Calculated properties

Q: What does ωB97M-V with measured sublimation enthalpies give for the reaction 3 MoO2Cl2(g) + 4 CO(g) → Mo(s) + 2 MoOCl3(g) + 4 CO2(g) (remark: this method missed its lab check)?
A: The reaction enthalpy at 298 K is -3.44 eV.

Q: What does BEEF-vdW on rescaled rev-vdW-DF2 geometries give for one bromine atom incorporated on the tantalum sublattice of Al3Ta at 4.0 Å below the aluminum-terminated (110) face (relaxed Br position: off-site) (remark: the same calculation in rev-vdW-DF2 missed its lab check on pure metals)?
A: The substitution energy (Br taken from gaseous HBr minus ½ H2, Ta returned to solid Ta) is 3.60 eV.